Computed values

Formula	Symmetry	Case	Theory	Result
Ga2Pt2Ca	I4/mmm	-	DFT-LDA	density of states within about 0.2 eV of the Fermi level 0.439 states/eV per atom
BiSbSeTe2	Cm	-	HISS	calculated smallest direct gap 0.610 eV; hole mass (harmonic mean over directions) 0.155 m_e
Pd3PrS4	Pm-3n	point defect Y_Pr, 1 in every 4 substituted	DFT (PBEsol)	spin polarisation near the Fermi level 58.87 %; net spin moment of the cell 6.085 μB; largest spin moment on one atom 1.887 μB
HfSnGe2O8	Imm2	(010) surface, 9.9 Å film	SG4	calculated band gap 1.75 eV